Simulation summary

1. samarium nickel arsenide SmNi2As2 (space group I4/mmm): r2SCAN colour CIELAB (L*) 76, colour CIELAB (a*) 0.00, colour CIELAB (b*) 10, colour CIELAB (C*) 10
2. intermetallic ScRu6Al5 (space group Immm): r2SCAN wavelength (dip in reflectance) 550 nm, reflectance (dip in reflectance) 30 %
3. Rh3Pt5 (space group P4/mmm): r2SCAN mean Bader basin volume (Rh) 13.4 Å³, mean Bader basin volume (Pt) 15.6 Å³
4. Ba3HfV2O9 (space group C2): r2SCAN+U electrons per atom (filled shells, Ba 5p) 5.9, band centre from the valence band top (filled shells, Ba 5p) -11.31 eV, electrons per atom (filled shells, Hf 5d) 1.9, band centre from the valence band top (filled shells, Hf 5d) -4.06 eV, electrons per atom (filled shells, V 3d) 3.0, band centre from the valence band top (filled shells, V 3d) -3.39 eV
5. Sc4CS2 (space group Cmmm): r2SCAN interband ε2 (0.5 eV) 23, interband ε2 (0.75 eV) 25, interband ε2 (1 eV) 16, interband ε2 (1.25 eV) 11, interband ε2 (1.5 eV) 9.1, interband ε2 (2 eV) 7.0
6. intermetallic La2Cu4ZnSn (space group P-3m1): r2SCAN electrons per atom (filled shells, La 5d) 2.5, band centre from the Fermi level (filled shells, La 5d) -2.06 eV, electrons per atom (filled shells, La 4f) 0.2, band centre from the Fermi level (filled shells, La 4f) -1.82 eV, electrons per atom (filled shells, Cu 3d) 9.7, band centre from the Fermi level (filled shells, Cu 3d) -3.18 eV
7. rubidium copper manganese sulfide Rb2Cu2MnS4 (space group P42/mcm): HSE06 calculated band gap 0.00 eV
8. thallium indium chloride TlIn4Cl5 (space group I4/m): r2SCAN+rVV10 volume 31.7 Å³/atom